Simulation summary

CaCoGa2 (space group No. 166) | r2SCAN meta-GGA | minimum Co–Ga interatomic distance: 2.42 Å | minimum Ca–Ga interatomic distance: 3.12 Å
Cs4CeAc3S8 (space group R-3m) | r²SCAN+rVV10 | minimum Ce–S interatomic distance: 2.92 Å | minimum Ac–S interatomic distance: 2.99 Å | minimum Cs–S interatomic distance: 3.53 Å
GeLa8Sb3Te4 (space group No. 166) | r²SCAN+rVV10 | minimum La–Ge interatomic distance: 3.10 Å | minimum La–Sb interatomic distance: 3.20 Å | minimum La–Te interatomic distance: 3.27 Å
Cl6LaPu (space group No. 174) | r²SCAN+rVV10 | minimum Pu–Cl interatomic distance: 2.90 Å | minimum La–Cl interatomic distance: 2.94 Å